third transition state in the aqueous cleavage of the Si-N bond of Si(NHSiH3)(OH)2-NHSiH3 (a cluster model of silicon nitride) by water, 3 further explicit waters, in pure water, associative path; at this point: Si-N breaks
functional: B3LYP-D4/C-PCM
Si-N bond distance (bond to the leaving group): 2.393 Å
imaginary frequency magnitude: 123 cm⁻¹

the seventh transition state in the aqueous cleavage of the Si-N bond of Si(NH2)2F-NHSiH3 (a cluster model of silicon nitride) by acetic acid, 3 further explicit waters, etchant at 1 mol/L, associative path; at this point: Si-N breaks
functional: B3LYP-D4/C-PCM
Si-N bond distance (bond to the leaving group): 2.704 Å
imaginary frequency magnitude: 88 cm⁻¹

the first intermediate in the aqueous cleavage of the Si-N bond of Si(NHSiH3)(OSiH3)(OH)-NHSiH3 (a cluster model of silicon oxynitride) by water (helped by H3PO4), 3 further explicit waters, etchant at 1 mol/L, associative path; at this point: adduct
functional: B3LYP-D4/C-PCM
Si-N bond distance (bond to the leaving group): 2.005 Å

first intermediate in the aqueous cleavage of the Si-N bond of Si(OH)3-N(SiH3)2 (a cluster model of silicon nitride) by HF with acetic acid, 3 further explicit waters, etchant at 1 mol/L, its parts already together, associative path; at this point: adduct
functional: B3LYP-D4/C-PCM
Si-N bond distance (bond to the leaving group): 1.754 Å
new-bond length d(Si–F): 1.756 Å
entering group–reaction centre–leaving group bond angle: 90 deg

third intermediate in the aqueous cleavage of the Si-N bond of Si(OH)3-NH2 (a cluster model of silicon nitride) by OH⁻ with N(CH3)4⁺, 3 further explicit waters, etchant at 1 mol/L, its parts already together, associative path; at this point: adduct
functional: B3LYP-D4/C-PCM
Si-N bond distance (bond to the leaving group): 2.070 Å

first transition state for cleavage of the Si-N bond in the silicon nitride cluster model Si(NH2)2F-NHSiH3 by aqueous OH⁻, no further explicit waters, etchant at 1 mol/L, associative path; at this point: Si-O forms
functional: B3LYP-D4/C-PCM
Si-N bond distance (bond to the leaving group): 1.723 Å
imaginary frequency magnitude: 164 cm⁻¹
r(Si–O, forming): 2.744 Å
angle between the forming bond and the leaving-group bond: 83 deg

gas-phase TS connecting the reactants C6H5NH2 and cyclo[OSiH2OSiH2OSiH2] with the product C6H5NHSiH2OSiH2OSiH2OH, singlet path; second reactant: a molecular model of a siloxane ring of three Si; surface modeled: silica
functional: ωB97X-D3(BJ)
length of the developing silicon–nitrogen bond: 1.87 Å
Mayer bond order of the forming Si-N bond: 0.79

second transition state in the aqueous cleavage of the Si-N bond of SiF3-N(SiH3)2 (a cluster model of silicon nitride) by NH2OH (by its O), 3 further explicit waters, etchant at 1 mol/L, associative path; at this point: 2 H transfers
functional: B3LYP-D4/C-PCM
Si-N bond distance (bond to the leaving group): 1.823 Å
imaginary frequency magnitude: 884 cm⁻¹

transition state of the gas-phase reaction Si(CH3)3(NHSi(CH3)3) + Si(OH)3(Si(OH)3) → Si(CH3)3(Si(OH)3) + Si(CH3)3(NHSi(OH)3), singlet path; second reactant: a molecular model of an oxygen vacancy, which is an Si-Si bond; surface modeled: silica
functional: ωB97X-D3(BJ)
Si···N separation in the bond undergoing cleavage: 1.90 Å
MBO of the breaking Si–N bond: 0.73
d(Si–Si) of the breaking bond: 3.23 Å
Mayer bond order of the scissile Si–Si bond: 0.12
incipient Si–Si bond length: 2.94 Å
MBO(Si–Si) for the bond being formed: 0.50

third transition state in the aqueous cleavage of the Si-N bond of Si(NH2)3-NHSiH3 (a cluster model of silicon nitride) by water (helped by F⁻), 3 further explicit waters, etchant at 1 mol/L, associative path; at this point: H transfer
functional: B3LYP-D4/C-PCM
Si-N bond distance (bond to the leaving group): 2.008 Å
imaginary frequency magnitude: 625 cm⁻¹

third intermediate in the aqueous cleavage of the Si-N bond of Si(NH2)2F-NHSiH3 (a cluster model of silicon nitride) by acid hydrolysis with H3O⁺, 2 further explicit waters, etchant at 1 mol/L, associative path; at this point: adduct
functional: B3LYP-D4/C-PCM
Si-N bond distance (bond to the leaving group): 1.762 Å

first intermediate in the aqueous cleavage of the Si-N bond of SiF3-NHSiH3 (a cluster model of silicon nitride) by F⁻, 3 further explicit waters, etchant at 1 mol/L, associative path; at this point: adduct
functional: B3LYP-D4/C-PCM
Si-N bond distance (bond to the leaving group): 1.725 Å

second transition state in the aqueous cleavage of the Si-N bond of SiF3-N(SiH3)2 (a cluster model of silicon nitride) by acid hydrolysis with H3O⁺, 3 further explicit waters, etchant at 1 mol/L, associative path; at this point: 2 H transfers
functional: B3LYP-D4/C-PCM
Si-N bond distance (bond to the leaving group): 1.722 Å
imaginary frequency magnitude: 125 cm⁻¹

first intermediate (INT1) in the aqueous reaction of H2SO4 with Si(NHSiH3)2(OH)-NHSiH3 (silicon nitride cluster model, Si-N scission), 3 further explicit waters, etchant at 1 mol/L, its parts already together, associative path; at this point: adduct
functional: B3LYP-D4/C-PCM
Si-N bond distance (bond to the leaving group): 1.763 Å

fifth transition state in the aqueous cleavage of the Si-N bond of SiF3-N(SiH3)2 (a cluster model of silicon nitride) by HF with acetic acid, 3 further explicit waters, etchant at 1 mol/L, its parts already together, associative path; at this point: Si-N breaks
functional: B3LYP-D4/C-PCM
Si-N bond distance (bond to the leaving group): 2.908 Å
imaginary frequency magnitude: 47 cm⁻¹

fourth intermediate in the aqueous cleavage of the Si-N bond of Si(NH2)3-NHSiH3 (a cluster model of silicon nitride) by HF with HCl, 3 further explicit waters, etchant at 1 mol/L, its parts already together, associative path; at this point: adduct
functional: B3LYP-D4/C-PCM
Si-N bond distance (bond to the leaving group): 1.928 Å

first transition state for H3PO4-assisted hydrolysis of the Si–N bond in the silicon nitride cluster model Si(NHSiH3)(OH)2-NHSiH3 in aqueous solution, 3 further explicit waters, etchant at 1 mol/L, associative path; at this point: Si-O forms
functional: B3LYP-D4/C-PCM
Si-N bond distance (bond to the leaving group): 1.887 Å
imaginary frequency magnitude: 121 cm⁻¹
r(Si–O, forming): 2.319 Å
angle between the forming bond and the leaving-group bond: 177 deg

second intermediate in the aqueous cleavage of the Si-N bond of Si(OSiH3)2(NH2)-NHSiH3 (a cluster model of silicon oxynitride) by OH⁻, 3 further explicit waters, etchant at 1 mol/L, associative path; at this point: adduct
functional: B3LYP-D4/C-PCM
Si-N bond distance (bond to the leaving group): 2.129 Å

gas-phase reaction Hf(CH3O)3Cp + cyclo[NHSiH2NHSiH2] → Hf(NHSiH2NHSiH2(cyclo[CHCHCHCHCH]))(CH3O)3, second reactant: a molecular model of a silazane ring of two Si; surface modeled: silicon nitride
functional: ωB97X-D3(BJ)
remark: a structure keeps a stray imaginary mode
Si–N interatomic distance for the bond undergoing reaction in the second reactant: 1.73 Å
Mayer bond order of the reacting Si-N bond in the second reactant: 1.05
partial atomic charge (Hirshfeld) on the reacting silicon of the second reactant: 0.42 e

third intermediate in the aqueous cleavage of the Si-N bond of Si(NH2)F2-NHSiH3 (a cluster model of silicon nitride) by F⁻, 3 further explicit waters, etchant at 1 mol/L, associative path; at this point: adduct
functional: B3LYP-D4/C-PCM
Si-N bond distance (bond to the leaving group): 1.722 Å
new-bond length d(Si–O): 1.655 Å
entering group–reaction centre–leaving group bond angle: 124 deg

the first intermediate in the aqueous cleavage of the Si-N bond of Si(NH2)3-NHCH3 (a cluster model of SiCN) by acid hydrolysis with H3O⁺, 3 further explicit waters, etchant at 1 mol/L, associative path; at this point: adduct
functional: B3LYP-D4/C-PCM
Si-N bond distance (bond to the leaving group): 1.970 Å
new-bond length d(Si–O): 1.946 Å
entering group–reaction centre–leaving group bond angle: 179 deg

first transition state for NH3-assisted hydrolysis of the Si–N bond in the silicon nitride cluster model Si(NH2)2F-NHSiH3 in aqueous solution, 3 further explicit waters, etchant at 1 mol/L, associative path; at this point: Si-O forms and H transfer
functional: B3LYP-D4/C-PCM
Si-N bond distance (bond to the leaving group): 1.721 Å
imaginary frequency magnitude: 119 cm⁻¹
r(Si–O, forming): 2.405 Å
angle between the forming bond and the leaving-group bond: 84 deg

first intermediate in the aqueous cleavage of the Si-N bond of SiF3-N(SiH3)2 (a cluster model of silicon nitride) by acid hydrolysis with H3O⁺, 3 further explicit waters, etchant at 1 mol/L, associative path; at this point: adduct
functional: B3LYP-D4/C-PCM
Si-N bond distance (bond to the leaving group): 1.712 Å
new-bond length d(Si–O): 1.941 Å
entering group–reaction centre–leaving group bond angle: 89 deg

first intermediate (INT1) in the aqueous reaction of HF with Si(NH2)2F-NHSiH3 (silicon nitride cluster model, Si-N scission), 2 further explicit waters, etchant at 1 mol/L, associative path; at this point: adduct
functional: B3LYP-D4/C-PCM
Si-N bond distance (bond to the leaving group): 1.726 Å

second transition state in the aqueous cleavage of the Si-N bond of Si(SiH3)(NH2)2-NHSiH3 (a cluster model of silicon-rich nitride) by F⁻, 3 further explicit waters, etchant at 1 mol/L, associative path; at this point: H transfer
functional: B3LYP-D4/C-PCM
Si-N bond distance (bond to the leaving group): 1.971 Å
imaginary frequency magnitude: 960 cm⁻¹

fifth transition state in the aqueous cleavage of the Si-N bond of Si(NHSiH3)(NH2)2-NHSiH3 (a cluster model of silicon nitride) by HF with H3O⁺, 3 further explicit waters, etchant at 1 mol/L, its parts already together, associative path; at this point: Si-N breaks
functional: B3LYP-D4/C-PCM
Si-N bond distance (bond to the leaving group): 3.095 Å
imaginary frequency magnitude: 48 cm⁻¹

SiH3N(CH3)2 + SiHCl3 → SiH3SiCl3 + HN(CH3)2 (silylation, gas phase)
functional: ωB97X-D3(BJ)
R_Si–N (reacting bond in reactant 1): 1.72 Å
MBO(Si–N) for the reacting bond in the first reactant: 1.11
net charge on the Si atom in reactant 1 by Hirshfeld partitioning: 0.34 e
H–Si interatomic distance for the bond undergoing reaction in the second reactant: 1.47 Å
Mayer bond order of the reacting H-Si bond in the second reactant: 0.94

transition state of the gas-phase reaction Ti(N(CH3)2)4 + SiH(NH2)3 → TiH(N(CH3)2)3 + Si(NH2)3(N(CH3)2), singlet path; second reactant: a molecular model of a hydride on nitride; surface modeled: silicon nitride
functional: ωB97X-D3(BJ)
length of the developing silicon–nitrogen bond: 2.36 Å
Mayer bond order of the forming Si-N bond: 0.26

third saddle point on the path by which the HF2⁻ anion cleaves the Si–N bond of the silicon nitride model compound Si(NH2)F2-NH2 in water, 3 further explicit waters, etchant at 1 mol/L, associative path; at this point: Si-F forms
functional: B3LYP-D4/C-PCM
Si-N bond distance (bond to the leaving group): 1.919 Å
imaginary frequency magnitude: 112 cm⁻¹
r(Si–F, forming): 2.515 Å
angle between the forming bond and the leaving-group bond: 72 deg

third transition state in the aqueous cleavage of the Si-N bond of Si(NH2)3-N(CH3)SiH3 (a cluster model of SiCN) by acid hydrolysis with H3O⁺, 3 further explicit waters, etchant at 1 mol/L, associative path; at this point: 2 H transfers
functional: B3LYP-D4/C-PCM
Si-N bond distance (bond to the leaving group): 1.757 Å
imaginary frequency magnitude: 688 cm⁻¹

second intermediate in the aqueous cleavage of the Si-N bond of Si(OSiH3)2(OH)-NHSiH3 (a cluster model of silicon oxynitride) by F⁻, 3 further explicit waters, etchant at 1 mol/L, associative path; at this point: adduct
functional: B3LYP-D4/C-PCM
Si-N bond distance (bond to the leaving group): 1.989 Å
new-bond length d(Si–F): 1.725 Å
entering group–reaction centre–leaving group bond angle: 175 deg

the fifth intermediate in the aqueous cleavage of the Si-N bond of SiF2-NH in the ring SiF2NH(SiH2NH)2 (a cluster model of silicon nitride) by acid hydrolysis with H3O⁺, 3 further explicit waters, etchant at 1 mol/L, associative path; at this point: adduct
functional: B3LYP-D4/C-PCM
Si-N bond distance (bond to the leaving group): 1.998 Å
new-bond length d(Si–O): 1.624 Å
entering group–reaction centre–leaving group bond angle: 92 deg